Computed values

ordered Sn0.2Ge0.8 (R3m) was studied in GFN1-xTB (tight binding), where its volume equals 25.9 Å³/atom.